Simulation summary

[CCSD(T)//ωB97X-D3(BJ)] gaseous CI3, name: triiodomethyl radical (remark: not checked against measurements): IP_vert = 7.42 eV, EA (vertical) = 1.36 eV, EA_adiab = 2.46 eV, E(neutral) − E(anion) at the anion's equilibrium geometry = 3.12 eV
[CCSD(T)//ωB97X-D3(BJ)] gaseous CoF2(NH2), name: amidodifluorocobalt (remark: not checked against measurements): IP_vert = 10.55 eV, EA (vertical) = 2.50 eV